DFT results

hexagonal SnSSe in P6₃mc, atomically thin sheet, 1 monolayer | HSEsol | calculated smallest valence-to-conduction band gap at the same k-point: 2.100 eV
orthorhombic PdNiGe₂(100) surface in Pmn2₁, 8.8 Å thick layer | LDA (remark: doubtful: it includes the strain energy of another functional's geometry) | γ_surf: 1.56 J/m^2
rhombohedral Sn₆CuAu₅ in R-3, Zn substituting for Au (ZnAu) (site 2 of 3), x_Zn = 20% | r²SCAN | density of states within about 0.4 eV of the Fermi energy: 0.353 states/eV per atom
wurtzite CdS, Au substituting for Cd (AuCd), 1/18 substitution | PET-OMat-S (machine-learned potential) | substitutional energy: 1.94 eV
rutile SnO2 in P42/mnm, neutral Sn vacancy, 24-atom cell | SCAN | net μ_spin per cell: 4 μ_B | maximum site-projected spin moment: 0.536 μ_B
CuAu-type BiLi(110) surface, 4.7 Å thick layer | PBE (remark: doubtful: it includes the strain energy of another functional's geometry) | γ_surf: 0.37 J/m^2
tetragonal NaLi₄F₅ in I4/mmm, Cd substituting for Li (CdLi) (site 1 of 2), 1/20 substitution | HSE06@PBE | calculated largest spacing between adjacent energy levels near the Fermi level: 6.190 eV | calculated energy gap between occupied and unoccupied states: 1.212 eV | net μ_spin per cell: 1 μ_B | maximum site-projected spin moment: 0.243 μ_B
C40 NbSi₂(0001) surface in P6₄22, 11.0 Å thick layer | MACE-MPA-0 (machine-learned potential) | γ_surf: 1.97 J/m^2
trigonal SnSi₃Ge₄ in P3m1, neutral Ge monovacancy (VGe) (site 4 of 4), 32-atom supercell | AM05 | density of states within about 0.4 eV of the Fermi energy: 0.198 states/eV per atom
hexagonal Cd₂MgSe₃(10-10) surface in P6₃mc, 7.5 Å thick layer | revPBE | E_vac − E_CBM: 4.06 eV
trigonal AgYMg in P31m, neutral Ag on the Y site (AgY), 27-atom supercell, referenced to the pure elements | MACE-MPA-0 (machine-learned potential) | formation enthalpy: 1.05 eV
tetragonal AlRu₂Ta in P4/mmm | PBEsol | density of states within about 0.2 eV of the Fermi energy: 0.226 states/eV per atom | average Fermi velocity: 4.929 10⁵ m/s
half-Heusler LaPtBi in F-43m | LDA | volume: 26.5 A^3/atom
TaNb2CN2 in Immm | AM05 | density of states within about 0.2 eV of the Fermi energy: 0.443 states/eV per atom
hexagonal V₃S₄(0001) surface in P6₃/m, 4.8 Å thick layer | r²SCAN | γ_surf: 0.95 J/m^2
orthorhombic PtCoGeSi(010) surface in Pmc2₁, 18.1 Å thick layer | optB88-vdW (remark: doubtful: it includes the strain energy of another functional's geometry) | γ_surf: 1.87 J/m^2
tetragonal NiCo₂Si₆(100) surface in I4/mmm, 7.5 Å thick layer | r²SCAN (remark: doubtful: it includes the strain energy of another functional's geometry) | γ_surf: 1.83 J/m^2
hexagonal V₂Ti₃Si₃ in P6₃/mcm, Mn substituting for vanadium (Mn_V), 1/8 substitution | LDA | density of states within about 0.4 eV of the Fermi energy: 0.702 states/eV per atom
tetragonal Cd₂SeS in P-4m2 | LAK | volume: 28.4 A^3/atom
rhombohedral Ge₂SSe in R3m, neutral interstitial H (Hᵢ), 28-atom supercell, referenced to the pure elements | LDA | formation enthalpy: 1.14 eV
trigonal H₂NiO₂ in P-3m1, atomically thin sheet, 1 monolayer | PW91 | ionization potential: 2.42 eV
BiTeCl in P63mc, sheet, 2 layers | PBE+D3(BJ) (remark: doubtful) | ionization potential: 6.85 eV
Ga5P4As in R3m, (11-20) surface, 7.8 Å film | r²SCAN | ionization potential: 5.51 eV
orthorhombic Pb₂Ge₂SSeTe₂ in Pmm2 | HSE06 (remark: doubtful: it includes the strain energy of another functional's geometry) | excess enthalpy over a mechanical mixture of Pmm2 Pb₄SSeTe₂ and Pmm2 Ge₄SSeTe₂: 27.21 meV atom⁻¹
trigonal GaInAs₂(11-20) surface in P3m1, 8.3 Å thick layer | LDA | ionization potential: 5.34 eV
BaFe2P2O8 in P-1, (100) surface, 4.0 Å film | PBE | E_vac − E_CBM: 4.03 eV
orthorhombic ZnCdMgO₃(100) surface in Imm2, 8.3 Å thick layer | PBEsol | average nearest-neighbor distance ⟨dNN⟩: 1.970 angstrom | film thickness (nucleus to nucleus): 6.852 angstrom | minimum interatomic distance: 1.874 angstrom
In in Im-3m, (111) surface, 6.6 Å film | PBEsol | electron work function: 3.94 eV [lab value: In (tetragonal, In type, I4/mmm): work function 4.08 eV]
Ru2CoNiAl4 in R-3m, neutral Co-on-Al antisite (14-fold site), 32-atom cell | PBEsol | mean outward relaxation of the nearest neighbours around the defect: -0.014 angstrom | largest displacement of a host atom: 0.029 angstrom
TaNbO5 in P-1 | WC (remark: doubtful) | me*: 1.47 m₀
HfO₂, (100) slab, around 7 Å in thickness | revPBE | E_vac − E_CBM: 2.08 eV
monoclinic IrTiSi₂(010) surface in P2₁/m, 8.0 Å thick layer | PBE | density of states within about 0.2 eV of the Fermi energy: 0.615 states/eV per atom